With r²SCAN+SOC, we obtain for Lu2Au2In (P4/mbm) (remark: not checked against measurements; the phonons aren't converged; the lattice has imaginary phonons at 295 K in one or more functionals) a (ρ₀λ)_a, constant mean free path of 31.0 ×10⁻¹⁶ Ω m², a ρλ along the c axis at constant λ of 9.01 ×10⁻¹⁶ Ω m² and a (ρ₀λ)_avg, average over transport directions, constant mean free path of 17.1 ×10⁻¹⁶ Ω m².